## TiTa [Pmm2]
GGA-PBEsol results
density of states within about 0.2 eV of the Fermi level: 1.279 states/eV per atom

## ZrTiSi2 [P21/m], +1.6% biaxial strain in the (001) plane
vdW-DF-C09 results
density of states within about 0.2 eV of the Fermi level: 0.303 states/eV per atom

## V2HfSi [Fm-3m]
GGA-PBE results
remark: doubtful
density of states within about 0.2 eV of the Fermi level: 1.026 states/eV per atom
mean Fermi velocity: 1.873 10⁵ m/s

## SiC [P-6m2]
GFN1-xTB (tight binding) results
density of states within about 0.2 eV of the Fermi level: 0.404 states/eV per atom
mean Fermi velocity: 5.701 10⁵ m/s
energy relative to the P3m1 structure: 1356 meV/atom

## Ca2FeNbO6 [Pmm2]
GGA-PBE results
density of states within about 0.2 eV of the Fermi level: 0.215 states/eV per atom
spin polarisation near the Fermi level: -43.19 %
largest spin moment on one atom: 3.356 μB

## CoNiGeSi [P21], +3% biaxial strain in the (010) plane, other dimensions held
RPBE results
density of states within about 0.2 eV of the Fermi level: 0.493 states/eV per atom

## GeTiCSn [P3m1]
PBEsol+SOC results
density of states within about 0.2 eV of the Fermi level: 0.686 states/eV per atom
mean Fermi velocity: 2.714 10⁵ m/s

## HfVO4 [R-3m], on the lattice of HfSnO4
r²SCAN results
density of states within about 0.2 eV of the Fermi level: 0.521 states/eV per atom
spin polarisation near the Fermi level: 99.94 %
largest spin moment on one atom: 1.240 μB

## ZrAl3-type Pd3Tl [I4/mmm]
MS2 results
remark: doubtful
density of states within about 0.2 eV of the Fermi level: 0.370 states/eV per atom

## Zr2SiGe [Pmmm], on the lattice of Ti2SiGe
GGA-PBE results
density of states within about 0.2 eV of the Fermi level: 0.348 states/eV per atom
mean Fermi velocity: 6.476 10⁵ m/s

## VMoN2 [P63/mmc], +1.6% biaxial strain in the (0001) plane
LAK results
density of states within about 0.2 eV of the Fermi level: 0.296 states/eV per atom

## Mg2AgGe [F-43m]
PBE+D3 results
density of states within about 0.2 eV of the Fermi level: 0.476 states/eV per atom
mean Fermi velocity: 8.422 10⁵ m/s